DFT results

LiVF6 (space group C2/m), neutral He interstitial, 32-atom cell, from the pure elements; r²SCAN; defect formation enthalpy ΔHf: 0.16 eV
(10-10)-oriented trigonal Zr8NO2 surface (space group #164), 11.7 Å film; r²SCAN; work function: 3.15 eV
(0001)-oriented trigonal Ga2Mn2Si surface (space group #164), 10.0 Å film; GGA-PBEsol; net spin moment: 0.77 μB per atom
orthorhombic Sn6IrCu2Rh3Ba3 (space group #22); r²SCAN; formation energy per atom: -0.50 eV atom⁻¹
LaIrSn (space group P-62m); MACE-MPA-0 (machine-learned potential); volume: 23.4 Å³/atom
Sn2OFBr (space group Cmme), (110) surface, 10.3 Å film; r²SCAN; electron affinity (EA): 3.03 eV
monoclinic SbIn3S6 (space group #11); PET-OMAD-S (machine-learned potential); bulk modulus: 29 GPa
Sr4Cr3O10 (space group I4/mmm), S substituting for O (site 4 of 4), 5% S; HSE (remark: not the ground state); total magnetization of the cell: 12 Bohr magnetons; highest spin moment of any atom: 1.939 Bohr magnetons
Mn3P (space group Cmcm), (001) surface, 6.9 Å film; PBEsol+DMFT (remark: not the ground state); maximum PM-phase persistent d-shell moment: 3.872 Bohr magnetons; maximum short-time (τ = 0) d-shell moment: 3.957 Bohr magnetons
monoclinic RhSrO4 (space group #15); GGA-PBEsol; electronic density of states near the Fermi level (within about 0.4 eV): 0.723 states/eV per atom; spin polarization near EF: 6.93 %; highest spin moment of any atom: 0.567 Bohr magnetons
tetragonal CdAs2 (cadmium diarsenide) (space group #98), point defect Mn(Cd), 1 in 16; r2SCAN+rVV10 (remark: doubtful: it includes the strain energy of another functional's geometry); substitutional energy: 0.02 eV
V2NbMoTe8 (space group Pmm2), neutral V vacancy (site 2 of 2), 24-atom cell; r²SCAN; electronic density of states near the Fermi level (within about 0.4 eV): 0.545 states/eV per atom; spin polarization near EF: 25.85 %; highest spin moment of any atom: 1.097 Bohr magnetons
Mo2C (space group P-31m), (10-10) surface, 9.0 Å film; GGA-PBEsol; electronic density of states near the Fermi level (within about 0.2 eV): 0.860 states/eV per atom
(100)-oriented orthorhombic Pd2SrSb surface (space group #62), 11.6 Å film; r²SCAN; mean nearest-neighbour distance: 2.760 Å; film thickness (nucleus to nucleus): 10.08 Å; shortest interatomic distance: 2.634 Å
cubic Cd3Ni (space group #221), point defect Au(Cd), 16.7% Au; GGA-PBEsol; a-axis lattice constant: 4.063 Å; average of the 12 shortest interatomic distances from the doping site: 2.873 Å
Al4PN3 (space group Pm-3m); r²SCAN; harmonic mean of the directional hole effective masses: 0.437 mₑ